Q: What does MACE-MPA-0 (machine-learned potential) give for Ta<sub>Nb</sub><sup>×</sup> (site 1 of 2) in TaNb<sub>4</sub>C<sub>5</sub> (R-3m, #166) (40-atom cell, from the pure elements)?
A: The formation energy E<sub>f</sub> is -0.18 eV.

Task: estimate the DFT (PBEsol) result for a neutral Ge vacancy (next to 1 Ge, 2 Si and 1 Sn) in Sn5Ge3Si4 (P1) (24-atom cell, from the pure elements) (remark: doubtful).
Answer: formation energy E<sub>f</sub> 1.18 eV

Task: estimate the r2SCAN meta-GGA result for a neutral Br interstitial in CsMgBr3 (P63/mmc) (30-atom cell, from the pure elements).
Answer: formation energy E<sub>f</sub> 1.32 eV

Q: What does HSE06 hybrid DFT give for Va<sub>Pd</sub><sup>×</sup> in Ca<sub>2</sub>PdCuAl<sub>4</sub> (Amm2, #38) (32-atom cell, from the pure elements) (remark: doubtful: it includes the strain energy of another functional's geometry)?
A: The formation energy E<sub>f</sub> is 3.03 eV.

Q: What does r2SCAN meta-GGA give for F<sub>i</sub><sup>×</sup> in KNa<sub>2</sub>P (Pmmn, #59) (32-atom cell, from the pure elements)?
A: The formation energy E<sub>f</sub> is -4.43 eV.

Q: What does r2SCAN meta-GGA give for C<sub>i</sub><sup>×</sup> in Y<sub>6</sub>In<sub>2</sub>CO (Fm-3m, #225) (30-atom cell, from the pure elements)?
A: The formation energy E<sub>f</sub> is 0.69 eV.

Q: What does DFT (PBEsol) give for Va<sub>As</sub><sup>×</sup> in nickeline (NiAs) (32-atom cell, Ni-rich)?
A: The formation energy E<sub>f</sub> is 1.02 eV.

Q: What does MACE-MPA-0 (machine-learned potential) give for Va<sub>Ca</sub><sup>×</sup> in CaHfO<sub>3</sub> (Imma, #74) (30-atom cell, from the pure elements)?
A: The formation energy E<sub>f</sub> is 7.80 eV.

Task: estimate the PET-OMAD-S (machine-learned potential) result for S<sub>i</sub><sup>×</sup> in Pb<sub>4</sub>SnS<sub>5</sub> (C2/m, #12) (30-atom cell, from the pure elements) (remark: doubtful: it includes the strain energy of another functional's geometry).
Answer: formation energy E<sub>f</sub> 1.21 eV

Q: What does DFT (PBEsol) give for Va<sub>Pt</sub><sup>×</sup> (12-fold site) in Pt<sub>5</sub>InGe (P4/mmm, #123) (28-atom cell, from the pure elements)?
A: The formation energy E<sub>f</sub> is 0.73 eV.

Task: estimate the DFT (PBEsol) result for a neutral Sb vacancy in Ga4As3Sb (I-42m) (40-atom cell, from the pure elements).
Answer: formation energy E<sub>f</sub> 2.99 eV

Q: What does DFT (PBEsol) give for Va<sub>Na</sub><sup>×</sup> (14-fold site) in Na<sub>5</sub>Co<sub>2</sub>S<sub>4</sub>Br (I4mm, #107) (36-atom cell, from the pure elements)?
A: The formation energy E<sub>f</sub> is 1.57 eV.

Q: What does r2SCAN+SOC give for Va<sub>Zn</sub><sup>×</sup> (site 1 of 3) in Ba<sub>2</sub>AgZn<sub>4</sub>Ge<sub>3</sub> (P-4m2, #115) (40-atom cell, from the pure elements) (remark: doubtful: it includes the strain energy of another functional's geometry)?
A: The formation energy E<sub>f</sub> is 0.96 eV.

Task: estimate the HSE06 hybrid DFT result for Va<sub>In</sub><sup>×</sup> (site 1 of 2) in Pd<sub>3</sub>InAs (P1, #1) (30-atom cell, from the pure elements) (remark: doubtful: it includes the strain energy of another functional's geometry).
Answer: formation energy E<sub>f</sub> 1.83 eV

Q: What does WC give for Va<sub>Cu</sub><sup>×</sup> in TiRhCu<sub>2</sub> (P4/mmm, #123) (32-atom cell, from the pure elements) (remark: doubtful: it includes the strain energy of another functional's geometry)?
A: The formation energy E<sub>f</sub> is 1.30 eV.

Task: estimate the WC result for Va<sub>Co</sub><sup>×</sup> (next to 11 Co and 1 Ti) in TiCo<sub>8</sub> (I4/mmm, #139) (27-atom cell, Ti-rich) (remark: doubtful: it includes the strain energy of another functional's geometry).
Answer: formation energy E<sub>f</sub> 2.23 eV

Q: What does HSE06 hybrid DFT give for Va<sub>Zr</sub><sup>×</sup> in Zr<sub>2</sub>Ti<sub>3</sub>C<sub>5</sub> (R-3m, #166) (40-atom cell, from the pure elements) (remark: doubtful: it includes the strain energy of another functional's geometry)?
A: The formation energy E<sub>f</sub> is 10.36 eV.

Q: What does optB88-vdW give for Se<sub>S</sub><sup>×</sup> (site 1 of 4) in Hf<sub>2</sub>PtS<sub>4</sub>Se<sub>2</sub> (P3m1, #156) (36-atom cell, from the pure elements) (remark: doubtful: it includes the strain energy of another functional's geometry)?
A: The formation energy E<sub>f</sub> is 0.67 eV.

Task: estimate the r2SCAN meta-GGA result for Ti<sub>Pd</sub><sup>×</sup> (site 3 of 5) in TiPd<sub>14</sub>Sn (P4/mmm, #123) (32-atom cell, from the pure elements).
Answer: formation energy E<sub>f</sub> -2.40 eV

Q: What does DFT (PBEsol) give for Va<sub>Cu</sub><sup>×</sup> in NiCu<sub>2</sub>Al<sub>4</sub> (I4/mmm, #139) (28-atom cell, from the pure elements)?
A: The formation energy E<sub>f</sub> is 0.46 eV.

Q: What does r2SCAN meta-GGA give for a neutral S vacancy (4-fold site) in CdSn2S3 (Imm2) (30-atom cell, from the pure elements) (remark: doubtful: it includes the strain energy of another functional's geometry)?
A: The formation energy E<sub>f</sub> is 2.35 eV.

Task: estimate the HSE06 hybrid DFT result for Ca<sub>i</sub><sup>×</sup> in Ca<sub>2</sub>Ag<sub>4</sub>Al<sub>5</sub> (Fmmm, #69) (33-atom cell, from the pure elements) (remark: doubtful: it includes the strain energy of another functional's geometry).
Answer: formation energy E<sub>f</sub> 0.82 eV

Task: estimate the r2SCAN+SOC result for Va<sub>Pd</sub><sup>×</sup> in Sc<sub>4</sub>PdGa<sub>3</sub> (Pmm2, #25) (32-atom cell, from the pure elements) (remark: doubtful: it includes the strain energy of another functional's geometry).
Answer: formation energy E<sub>f</sub> 2.58 eV

Q: What does r2SCAN meta-GGA give for a neutral V-on-Co antisite in VCoGe (F-43m) (24-atom cell, from the pure elements)?
A: The formation energy E<sub>f</sub> is 3.54 eV.

Q: What does SevenNet-l3i5 (machine-learned potential) give for Va<sub>Ag</sub><sup>×</sup> (site 4 of 7) in AuAg<sub>12</sub>Sn<sub>3</sub> (Amm2, #38) (32-atom cell, from the pure elements)?
A: The formation energy E<sub>f</sub> is 0.43 eV.

Q: What does r2SCAN meta-GGA give for Ca<sub>Mo</sub><sup>×</sup> (site 1 of 2) in CaMo<sub>6</sub>Te<sub>6</sub> (P-6, #174) (26-atom cell, from the pure elements)?
A: The formation energy E<sub>f</sub> is 0.24 eV.

Task: estimate the DFT (PBEsol) result for Ca<sub>Zn</sub><sup>×</sup> in CaLaZn (I4mm, #107) (27-atom cell, from the pure elements).
Answer: formation energy E<sub>f</sub> 1.43 eV

Task: estimate the r2SCAN meta-GGA result for Va<sub>Ti</sub><sup>×</sup> (site 1 of 2) in Ti<sub>6</sub>VMoC<sub>4</sub> (R3m, #160) (24-atom cell, from the pure elements).
Answer: formation energy E<sub>f</sub> 4.19 eV

Q: What does r2SCAN+rVV10 give for a neutral Al vacancy (site 4 of 5) in Pt3NiCuAl7 (Amm2) (24-atom cell, from the pure elements) (remark: doubtful: it includes the strain energy of another functional's geometry)?
A: The formation energy E<sub>f</sub> is 2.74 eV.

Task: estimate the AM05 result for a neutral Ni-on-Ga antisite in Sc4NiCu2Ga (R-3m) (32-atom cell, from the pure elements) (remark: doubtful: it includes the strain energy of another functional's geometry).
Answer: formation energy E<sub>f</sub> 0.48 eV

Q: What does r2SCAN meta-GGA give for Va<sub>Sn</sub><sup>×</sup> (site 3 of 8) in Sn<sub>8</sub>Ge<sub>2</sub>S<sub>9</sub>Se (P1, #1) (40-atom cell, from the pure elements) (remark: doubtful: it includes the strain energy of another functional's geometry)?
A: The formation energy E<sub>f</sub> is -0.04 eV.

Q: What does r2SCAN meta-GGA give for a neutral O interstitial in HfGeO4 (C2/c) (24-atom cell, from the pure elements)?
A: The formation energy E<sub>f</sub> is 2.47 eV.